Computed values

AgCu2Sn4, thin (10-11)-oriented layer, about 7 Å thick, orientation given in the ordered crystal's axes, with indium in place of the outermost tin / r²SCAN (remark: doubtful) / density of electronic states g(E) within roughly 0.2 eV on either side of the Fermi level: 0.512 states/eV per atom
Nb3Ir4Zn in P4/mmm / HSE06 / density of electronic states g(E) within roughly 0.2 eV on either side of the Fermi level: 0.651 states/eV per atom
Cu2Sb3 in R-3c, (10-11) surface, film thickness 8.4 Å / LDA / density of electronic states g(E) within roughly 0.2 eV on either side of the Fermi level: 0.496 states/eV per atom
Ti2Au2C in R-3m, (10-11) surface, film thickness 7.9 Å / HISS (remark: doubtful) / density of electronic states g(E) within roughly 0.2 eV on either side of the Fermi level: 0.485 states/eV per atom
Zn7Al in I4/mmm, (100) surface, film thickness 7.7 Å / PBEsol / density of electronic states g(E) within roughly 0.2 eV on either side of the Fermi level: 0.412 states/eV per atom
Sc2N in P63mc, (11-20) surface, film thickness 4.8 Å / r2SCAN+D3(BJ) / density of electronic states g(E) within roughly 0.2 eV on either side of the Fermi level: 1.268 states/eV per atom
CrRu2 in C2/m / HSEsol / density of electronic states g(E) within roughly 0.2 eV on either side of the Fermi level: 0.655 states/eV per atom
Pt8Te in I4/mmm / r2SCAN+SOC / density of electronic states g(E) within roughly 0.2 eV on either side of the Fermi level: 0.928 states/eV per atom
Heusler YAg2In / r2SCAN+rVV10 / density of electronic states g(E) within roughly 0.2 eV on either side of the Fermi level: 0.319 states/eV per atom / avg. Fermi velocity vF: 7.718 10⁵ m/s
AgTl2VCl6, (10-10) film, about 12 Å thick (on the ordered crystal's own axes) / PBEsol / density of electronic states g(E) within roughly 0.2 eV on either side of the Fermi level: 0.718 states/eV per atom / spin polarization near the Fermi level: 100 % / highest spin magnetic moment among all atomic sites: 1.783 Bohr magnetons
Zr5Fe4Rh in P4/mmm / PBEsol / density of electronic states g(E) within roughly 0.2 eV on either side of the Fermi level: 0.647 states/eV per atom / spin polarization near the Fermi level: 36.81 % / polycrystalline shear modulus in the Voigt-Reuss-Hill approximation: 53.45 GPa / E_Hill: 145.1 GPa / elastic stiffness c11: 265.8 GPa / elastic stiffness c12: 107.3 GPa
Y4Ag2InGa in R-3m, (11-20) surface, 12.8 Å film / BEEF-vdW / density of electronic states g(E) within roughly 0.2 eV on either side of the Fermi level: 0.878 states/eV per atom
WRh2Co, (100) film, about 8 Å thick ({0001} on the underlying hexagonal axes) / LDA / density of electronic states g(E) within roughly 0.2 eV on either side of the Fermi level: 1.031 states/eV per atom / spin polarization near the Fermi level: -15.02 % / highest spin magnetic moment among all atomic sites: 0.749 Bohr magnetons
Sc3Ru2Au in P4/mmm / HSE06 / density of electronic states g(E) within roughly 0.2 eV on either side of the Fermi level: 0.376 states/eV per atom
SrAg2GaSn in Imm2, (010) surface, film thickness 6.7 Å / r²SCAN (remark: doubtful) / density of electronic states g(E) within roughly 0.2 eV on either side of the Fermi level: 0.410 states/eV per atom
Ti3C in Immm, (010) surface, 12.5 Å film / r²SCAN / density of electronic states g(E) within roughly 0.2 eV on either side of the Fermi level: 0.815 states/eV per atom
SrMgAg5 in I-4m2, (100) surface, film thickness 10.8 Å / HISS / density of electronic states g(E) within roughly 0.2 eV on either side of the Fermi level: 0.349 states/eV per atom
Nb8Fe in Fmmm / PBEsol+SOC / density of electronic states g(E) within roughly 0.2 eV on either side of the Fermi level: 0.985 states/eV per atom
HfTi2Ga2 in P4/mbm, (100) surface, 10.8 Å film / SG4 / density of electronic states g(E) within roughly 0.2 eV on either side of the Fermi level: 1.223 states/eV per atom
La3AgAl3Ge2 in P-62m, (10-10) surface, film thickness 6.3 Å / LDA / density of electronic states g(E) within roughly 0.2 eV on either side of the Fermi level: 0.406 states/eV per atom
MgSc2Au4In in R-3m / r2SCAN+SOC / density of electronic states g(E) within roughly 0.2 eV on either side of the Fermi level: 0.432 states/eV per atom
MnIr3 in P-6m2, (11-20) surface, film thickness 8.0 Å / PBEsol (remark: doubtful) / density of electronic states g(E) within roughly 0.2 eV on either side of the Fermi level: 1.139 states/eV per atom / spin polarization near the Fermi level: 12.14 % / highest spin magnetic moment among all atomic sites: 3.377 Bohr magnetons
Sc2FeC2 in C2/m, (001) surface, film thickness 10.8 Å / r2SCAN+rVV10 / density of electronic states g(E) within roughly 0.2 eV on either side of the Fermi level: 0.477 states/eV per atom / spin polarization near the Fermi level: 2.07 % / highest spin magnetic moment among all atomic sites: 1.694 Bohr magnetons
LaNi2SnP, thin (100)-oriented layer, ≈11-Å-thick layer, indices in the ordered crystal's lattice basis / PBEsol / density of electronic states g(E) within roughly 0.2 eV on either side of the Fermi level: 0.663 states/eV per atom